DFT results

MgIrCu (Imma)
functional: r2SCAN
magnetisation: 0.081 T
spin polarisation at Fermi level: 29 %